First-principles data

When the gas-phase dissociation AlMe2(OtBu) → AlMe2 + OtBu is calculated with r2SCAN-D4//ωB97X-D3(BJ) (remark: not checked against measurements), the bond dissociation energy at 0 K is 4.81 eV. When the gas-phase dissociation BMe2(OCH2CF3) → BMe(OCH2CF3) + CH3 is calculated with B2GP-PLYP-D3(BJ)//ωB97X-D3(BJ) (remark: not checked against measurements), the bond dissociation energy at 0 K is 4.33 eV. When the gas-phase dissociation TMDSO → (CH3)2SiHOSiH(CH2)CH3 + H (parent molecule: 1,1,3,3-tetramethyldisiloxane) is calculated with PBE0-D3(BJ)//ωB97X-D3(BJ) (remark: not checked against measurements), the bond dissociation energy at 0 K is 4.18 eV. We ran B2GP-PLYP-D3(BJ)//ωB97X-D3(BJ) on GeF<sub>2</sub>(OH)<sub>2</sub>(g) dissociating to GeF<sub>2</sub>(OH)(g) and OH(g) (remark: not checked against measurements) and found that its bond dissociation energy at 0 K is 4.45 eV. We ran r2SCAN-D4//ωB97X-D3(BJ) on VO(OH)<sub>3</sub>(g) dissociating to VO(OH)<sub>2</sub>(g) and OH(g) (remark: not checked against measurements) and found that its bond dissociation energy at 0 K is 4.31 eV. We ran r2SCAN-D4//ωB97X-D3(BJ) on the gas-phase diatomic PS dissociating to P + S (remark: not checked against measurements) and found that its bond dissociation energy at 0 K is 4.55 eV. When the gas-phase dissociation NiCl → Ni + Cl is calculated with ωB97M-V//ωB97X-D3(BJ) (remark: not checked against measurements; the double hybrid and the other functionals disagree; an electronic state is unsure), the bond dissociation energy at 0 K is 4.00 eV. We ran CCSD(T)//ωB97X-D3(BJ) on the removal of one hydrogen atom from an isolated SiH(CF<sub>3</sub>) molecule to leave Si(CF<sub>3</sub>) (remark: not checked against measurements) and found that its bond dissociation energy at 0 K is 3.27 eV. We ran B2GP-PLYP-D3(BJ)//ωB97X-D3(BJ) on AgCl(N<sub>2</sub>)(g) dissociating to AgCl(g) and N<sub>2</sub>(g) (remark: not checked against measurements) and found that its bond dissociation energy at 0 K is 0.57 eV. We ran r2SCAN-D4//ωB97X-D3(BJ) on the gas-phase dissociation RhCp(NCMe) → RhCp + MeCN (NCMe: acetonitrile) (remark: not checked against measurements) and found that its bond dissociation energy at 0 K is 1.38 eV. When the gas-phase dissociation CrO2Me2 → CrO2Me + CH3 is calculated with PBE0-D3(BJ)//ωB97X-D3(BJ) (remark: not checked against measurements; the double hybrid and the other functionals disagree), the bond dissociation energy at 0 K is 2.23 eV. When the gas-phase dissociation SiHEt → SiEt + H is calculated with B2GP-PLYP-D3(BJ)//ωB97X-D3(BJ) (remark: not checked against measurements), the bond dissociation energy at 0 K is 3.08 eV.